Simulation summary

| Compound | Space group | Theory | Volume per atom [A^3/atom] |
|---|---|---|---|
| CaGa₂Se₂Te₂ | C2, monoclinic | PET-OMAD-S (machine-learned potential) | 28.7 |
| barium aluminum oxide (Ba₂Al₂O₅) | I-42m, tetragonal | r²SCAN | 14.4 |
| La2Ag2ZnHgGa4 | C222 | HSE06 | 21.2 |
| TiSnPtS6 | P3m1 | PET-MAD-S 1.6+D3(BJ) (machine-learned potential) | 20.1 |